Q: What does HSE06 give for Ca3Ga2P4 (calcium gallium phosphide) [C2/c]?
A: The theoretical bandgap energy is 1.68 eV.

Task: estimate the r²SCAN result for the neutral Va_Ga defect in BaAuGa intermetallic [P213].
Answer: change in net spin moment caused by a single vacancy 0.00 μB